DFT results

gas-phase reaction Ru(C2H5)Cp(CO)2 + SiH3NHSiH3 → Ru(N(SiH3)2)Cp(CO)2 + C2H6, second reactant: a molecular model of an imide bridge; surface modeled: silicon nitride
functional: ωB97X-D3(BJ)
Ru-N distance (new bond in the first product): 2.10 Å
Ru-N Mayer bond order (new bond in the first product): 0.65
Hirshfeld charge on the Ru in the first product: 0.40 e
H-C distance (new bond in the second product): 1.10 Å
H-C Mayer bond order (new bond in the second product): 0.98